Simulation summary

Calculations on Ta₃Nb₅ (P4/mmm, #123) with DFT-PBEsol yield a density of states N(E) averaged over approximately EF ± 0.2 eV of 1.411 states/eV per atom, a polycrystalline shear modulus in the Voigt-Reuss-Hill approximation of 47.75 GPa, a modulus of elasticity (Hill average) of 132.3 GPa, an elastic stiffness coefficient c11 of 274.4 GPa, an elastic stiffness coefficient c12 of 150.3 GPa and an elastic stiffness coefficient c13 of 149.6 GPa. With mBEEF, we obtain for a sheet of Pt5Se7Te3 (Cm) (2 layers) (remark: doubtful) an ionization potential (IP) of 5.40 eV.